First-principles data

PBEsol gives NaLaRuH6 in F-43m an average volume per atom of 10.4 Å³ per atom.

SevenNet-0 (machine-learned potential) predicts that NiAgCu2 in P2/m (+2% biaxial strain in the (100) plane, other dimensions held) has a ΔE vs. the undeformed cell of 9.233 meV atom⁻¹ and a ⟨σ∥⟩ (tension positive) of 5.270 GPa.